DFT results

When the (110) surface of AlSb (F-43m) is measured, the ionisation energy is 5.15 eV (single crystal, (110) face, photoelectric threshold). Within HSE06@PBE, a (1 1 0)-oriented cubic aluminium antimonide surface (thickness t = 6.6 Å) is found to have an E$_{vac}$ − E$_{VBM}$ of 5.24 eV. When K3Sb (hexagonal, P63/mmc) is measured, the electron affinity is 1.6 eV (n-type photocathode). a (0001)-oriented hexagonal tripotassium antimonide surface (thickness t = 16.0 Å) was studied in DFT-PBEsol, where its CBM depth below vacuum equals 1.88 eV. orthorhombic GeHf$_{2}$O$_{6}$ in No. 21 was studied in DFT-PBE (remark: doubtful: it includes the strain energy of another functional's geometry), where its formation energy equals -2.64 eV per atom. a (1 0 0)-oriented monoclinic AgCuZr$_{4}$ surface in No. 12 (thickness t = 22.7 Å) was studied in DFT-PBEsol, where its workfunction equals 3.87 eV.